DFT results

compound & space group & case & method & result \\
\hline
W₃Nb & Immm & - & PBEsol & density of states within about 0.4 eV of the Fermi level 0.417 states/eV per atom; shear modulus (Hill average) 129.2 GPa; Young's modulus (Hill average) 336.9 GPa; Poisson's ratio (Hill average) 0.304; longitudinal speed of sound in a polycrystal 5.246 km/s; transverse speed of sound in a polycrystal 2.785 km/s \\
WTiSi₂O₈ & Pmm2 & SL with (m, n) = (2, 2) & r2SCAN & density of states within about 0.4 eV of the Fermi level 0.267 states/eV per atom; spin polarisation near the Fermi level 37.53 %; largest spin moment on one atom 0.542 μB \\